DFT results

| compound | space group | system | theory | remark | e²qQ/h (⁹¹Zr) [MHz] | atomic spin population (Voronoi partitioning) [electrons] |
|---|---|---|---|---|---|---|
| orthorhombic HfO$_2$ (hafnium oxide) | Pca2$_1$, no. 29 | lanthanum substitutional on hafnium neighboring a zirconium substitutional on hafnium, charge 0, spin 1/2, about C1 symmetry, nucleus: Zr with 7 O at 1.98 to 2.31 Å, part of the defect, 3.69 Å from the atom with the most spin | r2SCAN on HSE06 geometries | a lower, rearranged state exists; the electron may be partly the host's own | 29.6 | 0.000 |